First-principles data

Task: estimate the r2SCAN+rVV10 result for amorphous Bi2O3-Ta2O5-HfO2 (molar ratio 30.5:25.8:43.8) (remark: a learned potential made the glass).
Answer: electronic contribution to the dielectric constant 4.78 and zero-frequency dielectric constant 27.1

Q: What does r2SCAN+rVV10 give for amorphous TiO2-Nb2O5-Sc2O3-ZrO2 (molar ratio 60:26.7:6.7:6.7) (remark: a learned potential made the glass)?
A: The electronic contribution to the dielectric constant is 5.02 and the zero-frequency dielectric constant is 25.4.

Q: What does r2SCAN+rVV10 give for amorphous Si91B9 oxynitride with 24% N (remark: a learned potential made the glass)?
A: The electronic contribution to the dielectric constant is 2.52 and the zero-frequency dielectric constant is 4.71.

Task: estimate the r2SCAN+rVV10 result for amorphous ZrO2-Al2O3-SiO2 (molar ratio 80.2:7:12.8) (remark: a learned potential made the glass).
Answer: electronic contribution to the dielectric constant 4.20 and zero-frequency dielectric constant 19.3